When CrTaO4 (I41md) is calculated with r2SCAN, the length of lattice vector a is 6.582 Å, the c-axis length is 6.020 Å, the ρ is 7.564 g/cc, the mean NN distance is 1.950 Å and the average distance from Cr to its 6 nearest neighbors is 1.993 Å.